Computed values

## a shorted capacitor of tetragonal (P4mm) PbTiO3 (001) between Cr(001) electrodes, 16 cation planes thick, ending in TiO2 below and PbO above, bcc Cr strained to fit the film, abrupt single-domain model, polarized toward the top interface
r2SCAN+rVV10 results
remark: the same calculation in HSE06 missed its lab check; carriers spilled into the film in r2SCAN+rVV10, so barriers and fields reflect a pinned band edge, not the interface
conduction-band offset from the electrode Fermi level (P away from the interface): 0.38 eV
Schottky barrier for electrons ΦBn (P toward the contact): -0.14 eV
EF − EV at the interface that the polarisation points away from: 1.65 eV
hole Schottky barrier height with polarization pointing toward the interface: 2.17 eV

## α-cristobalite SiO2(101) with 4.9 single silanols per nm², C atom (in C3H9O4Si; bonded to 3 H and O; one of 2 alike) of the adsorbed product of the step O-SiMe2(OMe)* + O3 → O-SiMe(OMe)(OOOMe)* (earlier: SiMe2(OMe)2 binds at O-H and loses OMe as MeOH), coverage 0.61 per nm²
r2SCAN+rVV10 results
remark: the product may have lower forms
C–H bond length: 1.09 Å
C–O bond length: 1.43 Å
height relative to the topmost heavy atom of the surface before adsorption: 1.3 Å

## gaseous Co(tBu-dad)2, name: bis(1,4-di-tert-butyl-1,4-diazabutadiene)cobalt
ωB97M-V without VV10//ωB97X-D3(BJ) results
remark: spin-contaminated
total dipole moment: 0.00 D

## In-Ga-O in the amorphous phase (In:Ga at. ratio 1:2), Ga atom (bonded to 5 O; 3.56 Å from the defect) at interstitial H (charge +1; as a hydroxyl; nearest metals Ga at 2.3 Å, Ga at 2.4 Å, In at 2.8 Å, Ga at 3.0 Å and Ga at 3.0 Å)
HSE06 on r2SCAN geometries results
remark: such values missed their lab check; a learned potential made the glass; the sign means little, as η is near 1
C_Q(⁷¹Ga): -9.6 MHz

## AlOs (Pm-3m, No. 221), In impurity, chemical-potential range limited by precipitation of the pure elements or by vacancies forming spontaneously, without other compounds as competing phases
r2SCAN meta-GGA results
remark: this method missed its lab check; this route is in doubt
equilibrium activation energy Q for diffusion via Os vacancies in the Os-rich limit, measured from its lowest-energy site: 4.27 eV
equilibrium activation energy Q for diffusion via Al vacancies in the Os-rich limit, measured from its lowest-energy site: 6.60 eV
equilibrium activation energy Q for diffusion via Os vacancies in the Al-rich limit, measured from its lowest-energy site: 3.39 eV
equilibrium activation energy Q for diffusion via Al vacancies in the Al-rich limit, measured from its lowest-energy site: 9.26 eV

## hydroxylated (-111) face of monoclinic-phase HfO₂ with singly coordinated OH at 2.3 nm⁻² and bridging OH at 2.3 nm⁻², gain peak (mostly the antisymmetric C-H stretch of CH3 bonded to Al) in the infrared difference spectrum (after less before, reacting groups only, field normal to the surface, 20 cm-1 line width) of the step O-H* + AlMe3 → O-AlMe2* + CH4, cell covering 1.3 square nanometres
r2SCAN+rVV10 results
remark: such values missed their lab check in r2SCAN+rVV10; the product may have lower forms
harm. freq.: 3068 cm^-1

## bilayer of GaSe-type GaInTe2 (Te-In-Ga-Te from the bottom) on GaSe-type GaInTe2 (Te-Ga-In-Te from the bottom) sliding from AbbA BccB to AbbA CaaC stacking, anion positions in capital letters, lowest atomic plane first
rev-vdW-DF2 results
remark: not checked against measurements; sensitive to the choice of valence shells
Frenkel-Kontorova shear soliton energy: 0.658 eV/nm
γDW (tensile, Frenkel-Kontorova): 1.064 eV/nm
tensile DW width (FK model): 5.72 nm

## AlN, silicon–boron complex (Si_Al–B_Al), charge 0, spin 1/2, about C1 symmetry, nucleus: N with 1 B at 1.59 Å and 3 Al at 1.90 to 1.92 Å, 1.59 Å from the atom with the most spin
PBEsol on HSE06 geometries results
¹⁴N isotropic hyperfine coupling constant: 14.5 MHz
axial part b of the ¹⁴N hyperfine interaction (A∥ = a_iso + 2b): 1.81 MHz
quadrupolar coupling constant CQ for nitrogen-14: 1.36 MHz
Voronoi atomic spin population ρ: 0.047 electrons

## InGaZnO₄ in the amorphous state, one N2 molecule, bottleneck geometry for a single cell: centre to nearest atom of the empty glass 0.66 Å, shortest guest–glass separation N···Zn 2.24 Å
rev-vdW-DF2 on r2SCAN+rVV10 geometries results
remark: not checked against measurements; a learned potential made the glass; bonds of the glass change; one of the path's saddles is unconfirmed, so the barrier may be too low; a lower path may be missing
Ea for permeation (highest transition state on the easiest route through the glass vs. the free gas): 3.61 eV
diffusion barrier (highest point on the lowest-barrier path through the glass, relative to the lowest-energy site): 2.28 eV

## Al(CH3CH(CH2)CH3)2(N(CH3)2) adsorbed on Al-terminated D023-ZrAl3(110)
rev-vdW-DF2 results
remark: some starts fell apart, so it may be short-lived
d(C–N) in the adsorbate: 1.48 Å

## one monolayer of PbSnS₂ in the SnS structure type, oriented with Sn,S above and Pb,S below, paraelectric phase, fully relaxed
r2SCAN+rVV10 results
remark: not checked against measurements
total-energy difference E − E(polar): 22.70 meV per 4-atom cell

## one O₂ molecule on free-standing nanoporous graphene (one C6 ring removed, 6 edge atoms each passivated by one H)
RPBE-D3(0) on r2SCAN+rVV10 geometries results
remark: r2SCAN+rVV10 missed its lab check on the few such cases measured; the gas may also react with the sheet; partly strain, at r2SCAN+rVV10's lattice constant
permeation transition-state energy relative to the gas phase: 0.91 eV
translocation barrier measured from the physisorption minimum: 1.04 eV